DFT results

compound  symmetry  case  functional  result
Sr3PbNiO6  R-3c, No. 167  temp. 600 K  r2SCAN+U  cubic forces at classical thermal displacements percent of harmonic 23; four phonon percent of heat carrying phonons scattering 8; tunnelling percent of conductivity 22
RbCoCl3  P6_3/mmc, No. 194  -  r2SCAN+U+rVV10  highest mode slope 10.7 cm-1/GPa; highest mode Gruneisen parameter 0.89; least Gruneisen parameter of modes from 50 cm-1 0.3; bulk modulus 24 GPa
Hf3ZrS8  R-3m, No. 166  -  r2SCAN and r2SCAN+rVV10  highest polar longitudinal frequency 334 cm-1
RbIO3  R3m, No. 160  -  r2SCAN  highest polar longitudinal frequency 807 cm-1
LiLa2HO3  Immm, No. 71  -  r2SCAN  highest polar longitudinal frequency 1365 cm-1
MgFeGe2O6  C2/c  at 300 K  r2SCAN+U  cubic forces at classical thermal displacements percent of harmonic 15; four phonon percent of heat carrying phonons scattering 4; tunnelling percent of conductivity 4
L21 Ni2TaAl  -  -  r2SCAN  zero point swelling 0.39 % of volume; volume at 300 K 13.20 Å³/atom; density at 300 K 10.23 g/cm³; static bulk modulus 210 GPa; bulk modulus at 0 K 207 GPa; bulk modulus at 300 K 202 GPa
lautite (CuAsS)  Pnma  holes  HSE06 + spin-orbit coupling  Seebeck coefficient at 900 K (doping 1e+18 per cm³) -4 μV/K; Seebeck coefficient at 900 K (doping 1e+19 per cm³) 346 μV/K; Seebeck coefficient at 900 K (doping 1e+20 per cm³) 246 μV/K; Seebeck coefficient at 900 K (doping 1e+21 per cm³) 110 μV/K